When Pt6Ir4AlCo [No. 38] is calculated with DFT (PBEsol) (remark: not the ground state), the formation energy is -0.09 eV per atom.

When the (110) surface plane of Rb2PdF3Br [No. 38] (film 3.6 angstroms in thickness) is calculated with vdW-DF-C09 (remark: doubtful: the cells may differ in a second way, such as a distortion that only some of them made, so their differences needn't come from the stated change), the calculated smallest direct gap is 1.929 eV.

We ran r²SCAN+SOC on the (11-20) surface of BaLaAl2Ge2 [P-3m1] (4.3 Å film) (remark: doubtful: it includes the strain energy of another functional's geometry) and found that its surface energy is 0.92 J/m².

We ran r2SCAN meta-GGA on CsVMo2O8 [No. 164] and found that its net magnetic moment is 0.17 μB per atom.

When Zn at the B position (site 1 of 2) in Fe2B2O5 [P-1] (1 in 8) is calculated with DFT (PBEsol), the lattice constant a is 3.074 Å, the lattice constant b is 6.406 Å, the lattice constant c is 9.189 Å, the mean distance from the doped site to its 3 nearest neighbours is 1.831 Å and the change in volume per atom is 3.551 %.

When the point defect Au_{Sn} in ilmenite CdSnO3 (site fraction 1/8) is calculated with r2SCAN meta-GGA, the calculated widest gap near the Fermi level is 0.925 eV and the calculated gap between filled and empty levels is 0.655 eV. Measurements on undoped CdSnO3 (ilmenite, R-3) find a band gap of 3.07 eV.

We ran rev-vdW-DF2 on Sc2Se3 [No. 164] and found that its volume is 24.3 Å³ per atom.

When La2Pt2GaGe5 [No. 38] is calculated with WC (remark: doubtful: it includes the strain energy of another functional's geometry), the energy of mixing from LaPtGa3 and LaPtGe3 in the I4mm structure is -9.899 meV/atom.

We ran HSE06 hybrid DFT on the (001) surface plane of Si [No. 12] (film thickness: 12.5 Å, termination: H) and found that its electron affinity is 3.57 eV.

We ran SevenNet-l3i5 (machine-learned potential) on Nb3Pd2 [No. 139] and found that its volume is 16.9 Å³ per atom.

When the point defect Cu_{i} (q = 0) in Li2MoOF5 [No. 8] (calculated in a cell of 27 atoms) is calculated with r2SCAN meta-GGA, the largest shift of a host atom is 2.083 Å.

When Mg5Ga4Al4 [No. 87] is calculated with HSE06 hybrid DFT, the calculated band gap is 0.00 eV.

When the point defect H_{i} (q = 0) in Ba2GeNAs [No. 11] (40-atom supercell, referenced to the pure elements) is calculated with rev-vdW-DF2, the formation energy is 0.16 eV.

We ran DFT (PBEsol) on the point defect Ni_{Al} in ScAlO3 perovskite (site fraction 1/8) and found that its net spin moment of the cell is 1 μB and its largest spin moment on one atom is 0.729 μB.

We ran r²SCAN+rVV10 on the (11-20) surface of LuCuO2 [R-3m] (6.8 Å film) and found that its ionization potential is 4.22 eV.

We ran vdW-DF-C09 on the (100) surface of Ca2PtO4 [Pbam] (11.4 Å film) and found that its ionization potential is 3.97 eV.

When Cs6Na3Ir3O2Cl16 [P1] (middle pair) is calculated with optPBE-vdW (remark: doubtful: it includes the strain energy of another functional's geometry), the interaction energy of the pair (negative for attraction) is -0.025 eV.

When Mg substituting for Al (site 3 of 3) in Ga5Al3N6P2 [Cm] (1 in 6) is calculated with HSE06 hybrid DFT, the density of states within about 0.4 eV of the Fermi level is 0.048 states/eV per atom.

We ran r2SCAN meta-GGA on the point defect Ge_{Al} in cubic Pt3Al (site fraction 1/8) and found that its substitution energy is 1.80 eV.

When Hf2Zr4S3 [P-1] is calculated with PET-MAD-S 1.6 (machine-learned potential), the formation energy is -1.25 eV per atom.

We ran r2SCAN meta-GGA on Ba3Ga2Ge2 [Immm] and found that its volume is 31.2 Å³ per atom.

We ran r²SCAN+rVV10 on the point defect Sr_{Ca} in CaIrInGa2Al [No. 51] (site fraction 1/4) and found that its substitution energy is 0.14 eV.

We ran DFT (PBEsol) on NbVFe2 [No. 123] and found that its elastic constant C12 is 131.8 GPa, its elastic constant C13 is 179.1 GPa, its elastic constant C33 is 387.4 GPa, its elastic constant C44 is 85.88 GPa, its largest spin moment on one atom is 0.204 μB and its Poisson's ratio (Hill average) is 0.339.

When the (110) surface plane of Mg2MnGaN4 [No. 31] (film 8.5 angstroms in thickness) is calculated with DFT (PBEsol), the electron affinity is 3.21 eV.